DFT results

With r²SCAN, we obtain for Pr6GeN4 [Cmcm] (remark: 4f moments left out; the magnetic order is undecided) a magnetization M of 0.09 μB/atom.
Calculations on the La5Ge4 (001) surface [Pnma] with r2SCAN+rVV10 yield a surface energy σ of 0.99 J/m².